{"formula": "In₂NaPaSe₄", "sg": "P2/m", "xc": "r2SCAN+rVV10", "ΔEf [eV per atom]": -1.0}
{"formula": "CoRh6Ir", "sg": "P4/mmm", "xc": "r2SCAN", "ΔEf [eV per atom]": 0.0}
{"formula": "SrPdIn", "sg": "Pnma", "xc": "r2SCAN", "ΔEf [eV per atom]": -0.7}
{"formula": "calcite CaCO3", "sg": "R-3c", "xc": "r2SCAN", "ΔEf [eV per atom]": -2.4, "observed": "formation enthalpy -1207 kJ/mol, or -2.502 eV/atom (marble (calcite), 298 K)"}
{"formula": "stoiberite (Cu₅O₁₀V₂)", "xc": "r2SCAN+U", "ΔEf [eV per atom]": -1.4}
{"formula": "Co₄In₅Pt", "sg": "P4/mmm", "xc": "r2SCAN", "ΔEf [eV per atom]": 0.0}
{"formula": "CeK₂LaO₄", "sg": "P2/m", "xc": "r2SCAN+U", "ΔEf [eV per atom]": -3.0}
{"formula": "Ag₄SrZn", "sg": "P6̄m2", "xc": "r2SCAN", "ΔEf [eV per atom]": -0.2}
{"formula": "Na₅PaS₅", "sg": "C2/m", "xc": "r2SCAN", "ΔEf [eV per atom]": -1.6}
{"formula": "O₁₂PdPu₃Rb₂", "sg": "C2/m", "xc": "r2SCAN", "ΔEf [eV per atom]": -2.2}
{"formula": "SnTe₅Tl₂", "sg": "I4/mcm", "xc": "r2SCAN+rVV10", "ΔEf [eV per atom]": -0.2}
{"formula": "PtScZnZr", "sg": "Pmmm", "xc": "r2SCAN", "ΔEf [eV per atom]": -0.8}
{"formula": "FeRhI6", "sg": "P-31m", "xc": "r2SCAN+U+rVV10", "ΔEf [eV per atom]": -0.3}
{"formula": "CsLaS₄Si", "sg": "P2₁/m", "xc": "r2SCAN+rVV10", "ΔEf [eV per atom]": -1.7}
{"formula": "AlCaNaO₇Si₂", "sg": "P2₁", "xc": "r2SCAN", "ΔEf [eV per atom]": -3.1}
{"formula": "Au", "sg": "R3̄m", "xc": "r2SCAN", "ΔEf [eV per atom]": 0.0}
{"formula": "CaCl₄LiNa", "sg": "Imma", "xc": "r2SCAN+rVV10", "ΔEf [eV per atom]": -2.4}
{"formula": "V3CrPt12", "sg": "P4/mmm", "xc": "r2SCAN", "ΔEf [eV per atom]": -0.5}
{"formula": "TlHgAlCl4", "sg": "C2/m", "xc": "r2SCAN+rVV10", "ΔEf [eV per atom]": -1.4}
{"formula": "MgZr3P4", "sg": "P2/c", "xc": "r2SCAN", "ΔEf [eV per atom]": -1.3}
{"formula": "Ge₂KO₆Sc", "sg": "C2/c", "xc": "r2SCAN", "ΔEf [eV per atom]": -2.4}
{"formula": "Ge₈Mn₂Nb₉", "sg": "Pnma", "xc": "r2SCAN", "ΔEf [eV per atom]": -0.4}
{"formula": "Ca2AuSn", "sg": "Fm-3m", "xc": "r2SCAN", "ΔEf [eV per atom]": -0.8}
{"formula": "Ga₂LaRh", "sg": "P2₁/m", "xc": "r2SCAN", "ΔEf [eV per atom]": -0.8}
{"formula": "CsSSiTe₂Tl", "sg": "C2/m", "xc": "r2SCAN+rVV10", "ΔEf [eV per atom]": -0.7}
{"formula": "AlNS2Cl6", "sg": "P21/m", "xc": "r2SCAN+rVV10", "ΔEf [eV per atom]": -0.8}
{"formula": "Mn₃Ni", "sg": "Pmmn", "xc": "r2SCAN", "ΔEf [eV per atom]": -0.1}
{"formula": "I₂Pb₂Te", "sg": "P3̄m1", "xc": "r2SCAN+rVV10", "ΔEf [eV per atom]": -0.6}
{"formula": "CdGe₂K₄Zn", "sg": "C2/m", "xc": "r2SCAN", "ΔEf [eV per atom]": -0.2}
{"formula": "NaO₃TiTl", "sg": "C2/c", "xc": "r2SCAN", "ΔEf [eV per atom]": -2.4}
{"formula": "CuNbPtZn", "sg": "F4̄3m", "xc": "r2SCAN", "ΔEf [eV per atom]": -0.4}
{"formula": "VMoO5", "sg": "P1", "xc": "r2SCAN+U+rVV10", "ΔEf [eV per atom]": -2.1}